Calculated properties

Q: What does r2SCAN+rVV10 + transition-state theory with a kT/h prefactor give for a Si dangling bond (backed by three Si, a centre of the Pb family) near the interface of SiO2 on Si0.75Ge0.25(110) strained to Si (0.9 Å into the Si0.75Ge0.25 from interface 1, total charge 0, reaction: Si• + H2 → Si-H + H) (remark: one path at one site in one model; the released atom ends up bonded, not free; the products have a lower arrangement; the same calculation in HSE06 missed its lab check)?
A: The log10 of the ZPE-corrected reverse rate constant in s⁻¹ at 125 °C is 6.8 and the log10 of the ZPE-corrected reverse rate constant in s⁻¹ at 400 °C is 9.5.

Q: What does HSE06 + transition-state theory with a kT/h prefactor give for a regular O atom near the interface of amorphous HfO2 on amorphous In2O3 (3.7 Å into the amorphous In2O3 from interface 1, total charge +1, reaction: O-H → H on another O, sought towards the channel's middle) (remark: one path at one site in one model; not checked against measurements)?
A: The log10 of the ZPE-corrected reverse rate constant in s⁻¹ at 125 °C is 7.4 and the log10 of the ZPE-corrected reverse rate constant in s⁻¹ at 400 °C is 9.9.

Task: estimate the RPBE + transition-state theory with a kT/h prefactor result for a near-interface Si dangling bond with three O back-bonds at SiO2/Si-strained Si0.5Ge0.5(001) (3.6 Å into the amorphous SiO2 from interface 2, total charge 0, reaction: Si• + H2O → Si-OH + H) (remark: one path at one site in one model; an end point may not be fully relaxed; not checked against measurements).
Answer: log10 of the ZPE-corrected reverse rate constant in s⁻¹ at 125 °C 4.9 and log10 of the ZPE-corrected reverse rate constant in s⁻¹ at 400 °C 8.4

Task: estimate the r2SCAN+rVV10 + transition-state theory with a kT/h prefactor result for a Si dangling bond with mixed back-bonding (two O, one Si) near SiO2-covered Si(110) (1.4 Å into the amorphous SiO2 from interface 1, total charge 0, reaction: Si• + H2O → Si-OH + H) (remark: one path at one site in one model; the released atom ends up bonded, not free; an end point may not be fully relaxed; more than one step, with one saddle converged; not checked against measurements).
Answer: log10 of the ZPE-corrected reverse rate constant in s⁻¹ at 125 °C 0.2 and log10 of the ZPE-corrected reverse rate constant in s⁻¹ at 400 °C 5.6

Q: What does r2SCAN + transition-state theory with a kT/h prefactor give for an O vacancy near the interface of amorphous HfO2 on amorphous InGaZnO4 (2.0 Å into the amorphous InGaZnO4 from interface 2, total charge +2, reaction: H in the O vacancy + H on a nearby anion → the vacancy + H2) (remark: one path at one site in one model; an end point may not be fully relaxed; a higher saddle may be missing; not checked against measurements)?
A: The log10 of the ZPE-corrected reverse rate constant in s⁻¹ at 125 °C is 2.2 and the log10 of the ZPE-corrected reverse rate constant in s⁻¹ at 400 °C is 6.8.

Q: What does LC-ωPBE + transition-state theory with a kT/h prefactor give for a Ga dangling bond (backed by two As and one O) near the interface of Al2O3 on Ga-terminated GaAs(001) (0.5 Å into the GaAs from interface 2, the lower cation-terminated (001) face of GaAs against Al2O3, total charge 0, reaction: Ga• + H2O → Ga-OH + H) (remark: one path at one site in one model; the released atom ends up bonded, not free; the products have a lower arrangement; not checked against measurements)?
A: The log10 of the ZPE-corrected reverse rate constant in s⁻¹ at 125 °C is 2.6 and the log10 of the ZPE-corrected reverse rate constant in s⁻¹ at 400 °C is 7.1.

Task: estimate the HSE06 + transition-state theory with a kT/h prefactor result for O-vacancy defect near the interface of an amorphous HfO2 film on amorphous InGaZn4O7 (6.7 Å into the amorphous InGaZn4O7 from interface 1, total charge +1, reaction: H in the O vacancy → the vacancy + H on a nearby anion) (remark: one path at one site in one model; the products have a lower arrangement; not checked against measurements).
Answer: log10 of the ZPE-corrected reverse rate constant in s⁻¹ at 125 °C 7.9 and log10 of the ZPE-corrected reverse rate constant in s⁻¹ at 400 °C 10.2

Task: estimate the HSE06 + transition-state theory with a kT/h prefactor result for Si dangling bond with two Si and one O back bonds near the interface of Si(001) with a HfO2/SiO2 stack (0.5 Å into the Si from interface 4, the lower (001) face of Si against SiO2, total charge 0, reaction: Si-H + H2S → Si-SH + H2) (remark: one path at one site in one model; the products have a lower arrangement; not checked against measurements).
Answer: log10 of the ZPE-corrected reverse rate constant in s⁻¹ at 125 °C -1.0 and log10 of the ZPE-corrected reverse rate constant in s⁻¹ at 400 °C 4.9

Q: What does HISS + transition-state theory with a kT/h prefactor give for a Si3≡C• dangling bond near the Al2O3/4H-SiC(0001) interface (0.9 Å into the 4H-SiC from interface 2, the C face, (000-1), of 4H-SiC against Al2O3, total charge +1, reaction: among the atoms of C-H + H in a bond of the channel, a step that breaks C-Si, C-H and Al-H and forms C-H and C-Al) (remark: one path at one site in one model; a more direct path may be much lower; the products have a lower arrangement; the same calculation in HSE06 missed its lab check)?
A: The log10 of the ZPE-corrected reverse rate constant in s⁻¹ at 125 °C is 5.8 and the log10 of the ZPE-corrected reverse rate constant in s⁻¹ at 400 °C is 9.0.

Task: estimate the RPBE + transition-state theory with a kT/h prefactor result for O-vacancy defect near the interface of an amorphous HfO2 film on amorphous InGa3Zn2O8 (0.7 Å into the amorphous InGa3Zn2O8 from interface 1, total charge 0, reaction: the O vacancy + H2 → 2 H on its cations) (remark: one path at one site in one model; an end point may not be fully relaxed; more than one step, with one saddle converged; the products have a lower arrangement; not checked against measurements).
Answer: log10 of the ZPE-corrected reverse rate constant in s⁻¹ at 125 °C 10.3 and log10 of the ZPE-corrected reverse rate constant in s⁻¹ at 400 °C 11.6

Task: estimate the HISS + transition-state theory with a kT/h prefactor result for a regular O atom near the interface of amorphous Al2O3 on amorphous In3GaZn2O8 (1.4 Å into the amorphous In3GaZn2O8 from interface 2, total charge +1, reaction: O-H → H on another O, sought towards the channel's middle) (remark: one path at one site in one model; an end point may not be fully relaxed; may include a change elsewhere in the stack; not checked against measurements).
Answer: log10 of the ZPE-corrected reverse rate constant in s⁻¹ at 125 °C 4.3 and log10 of the ZPE-corrected reverse rate constant in s⁻¹ at 400 °C 8.0

Task: estimate the HISS + transition-state theory with a kT/h prefactor result for V_O near the interface of amorphous SiO2 deposited on monolayer MoS2 (2.5 Å into the amorphous SiO2 from interface 1, total charge +1, reaction: Si-H-Si → Si-Si + H on a nearby anion) (remark: one path at one site in one model; the products have a lower arrangement; not checked against measurements).
Answer: log10 of the ZPE-corrected reverse rate constant in s⁻¹ at 125 °C -15.4 and log10 of the ZPE-corrected reverse rate constant in s⁻¹ at 400 °C -3.6

Q: What does HISS + transition-state theory with a kT/h prefactor give for O-vacancy defect near the interface of an amorphous Al2O3 film on amorphous InGaZnO4 (1.4 Å into the amorphous Al2O3 from interface 2, total charge +1, reaction: H in the O vacancy → the vacancy + H on a nearby anion) (remark: one path at one site in one model; may include a change elsewhere in the stack; more than one step, with one saddle converged; the products have a lower arrangement; not checked against measurements)?
A: The log10 of the ZPE-corrected reverse rate constant in s⁻¹ at 125 °C is 0.2 and the log10 of the ZPE-corrected reverse rate constant in s⁻¹ at 400 °C is 5.7.

Task: estimate the HISS + transition-state theory with a kT/h prefactor result for a Ge dangling bond (backed by two Si and one Ge) near the interface of SiO2 on relaxed Si0.25Ge0.75(001) (0.9 Å into the Si0.25Ge0.75 from interface 1, total charge +1, reaction: Ge-H + H on an anion → bare Ge + H2) (remark: one path at one site in one model; the same calculation in HSE06 missed its lab check).
Answer: log10 of the ZPE-corrected reverse rate constant in s⁻¹ at 125 °C 6.4 and log10 of the ZPE-corrected reverse rate constant in s⁻¹ at 400 °C 9.3

Q: What does r2SCAN + transition-state theory with a kT/h prefactor give for normal O site near the interface of an amorphous SiO2 film on amorphous InGaZnO4 (2.2 Å into the amorphous InGaZnO4 from interface 1, total charge +1, reaction: O-H → H on another O, sought towards the channel's middle) (remark: one path at one site in one model; the products have a lower arrangement; not checked against measurements)?
A: The log10 of the ZPE-corrected reverse rate constant in s⁻¹ at 125 °C is 10.5 and the log10 of the ZPE-corrected reverse rate constant in s⁻¹ at 400 °C is 11.7.

Task: estimate the LC-ωPBE + transition-state theory with a kT/h prefactor result for a •N≡Ga3 center near the interface of SiO2 on GaN(1-100) (0.8 Å into the GaN from interface 1, total charge 0, reaction: N• + H2 → N-H + H) (remark: one path at one site in one model; the products have a lower arrangement; not checked against measurements).
Answer: log10 of the ZPE-corrected reverse rate constant in s⁻¹ at 125 °C 4.9 and log10 of the ZPE-corrected reverse rate constant in s⁻¹ at 400 °C 8.4

Q: What does HSE06 + transition-state theory with a kT/h prefactor give for a threefold-coordinated Si atom (O_3≡Si•) near the interface of SiO2 on polar 4H-SiC faces (4.6 Å into the amorphous SiO2 from interface 1, the Si face, (0001), of 4H-SiC against SiO2, total charge 0, reaction: Si-Cl + H2O → Si-OH + HCl) (remark: one path at one site in one model; the bonds that change differ from those named; an end point may not be fully relaxed; the path dips below its end; the products have a lower arrangement; not checked against measurements)?
A: The log10 of the ZPE-corrected reverse rate constant in s⁻¹ at 125 °C is -4.2 and the log10 of the ZPE-corrected reverse rate constant in s⁻¹ at 400 °C is 3.0.

Task: estimate the r2SCAN+rVV10 + transition-state theory with a kT/h prefactor result for Ge dangling bond with two Ge and one O back bonds near the Ge(001)/SiO2 interface (0.6 Å into the Ge from interface 1, total charge 0, reaction: Ge• + H2O → Ge-OH + H) (remark: one path at one site in one model; the bonds that change differ from those named; the released atom ends up bonded, not free; not checked against measurements).
Answer: log10 of the ZPE-corrected reverse rate constant in s⁻¹ at 125 °C 10.7 and log10 of the ZPE-corrected reverse rate constant in s⁻¹ at 400 °C 11.8

Q: What does HISS + transition-state theory with a kT/h prefactor give for a near-interface As dangling bond back-bonded to one Al, one Ga and one In in Al2O3/As-terminated In0.5Ga0.5As(001) (1.0 Å into the In0.5Ga0.5As from interface 2, the lower As-terminated (001) face of In0.5Ga0.5As against Al2O3, total charge +1, reaction: As-H → bare As + H in a nearby bond) (remark: one path at one site in one model; the bonds that change differ from those named; an end point may not be fully relaxed; more than one step, with one saddle converged; the products have a lower arrangement; not checked against measurements)?
A: The log10 of the ZPE-corrected reverse rate constant in s⁻¹ at 125 °C is 4.1 and the log10 of the ZPE-corrected reverse rate constant in s⁻¹ at 400 °C is 7.9.

Task: estimate the HISS + transition-state theory with a kT/h prefactor result for an O vacancy defect near the interface of an amorphous Al2O3 film with a β-Ga2O3(-201) substrate (6.0 Å into the β-Ga2O3 from interface 1, total charge 0, reaction: the O vacancy + H2 → 2 H on its cations) (remark: one path at one site in one model; the H2 is bound to the site; not checked against measurements).
Answer: log10 of the ZPE-corrected reverse rate constant in s⁻¹ at 125 °C -13.8 and log10 of the ZPE-corrected reverse rate constant in s⁻¹ at 400 °C -2.7

Task: estimate the RPBE + transition-state theory with a kT/h prefactor result for Si dangling bond back-bonded to one Ge, one O and one Si near the interface of HfO2/SiO2 on Si0.75Ge0.25(001) pseudomorphically strained to Si (0.6 Å into the Si0.75Ge0.25 from interface 1, the upper (001) face of Si0.75Ge0.25 against SiO2, total charge 0, reaction: Si-H + H2O → Si-OH + H2) (remark: one path at one site in one model; the products have a lower arrangement; not checked against measurements).
Answer: log10 of the ZPE-corrected reverse rate constant in s⁻¹ at 125 °C -5.9 and log10 of the ZPE-corrected reverse rate constant in s⁻¹ at 400 °C 2.0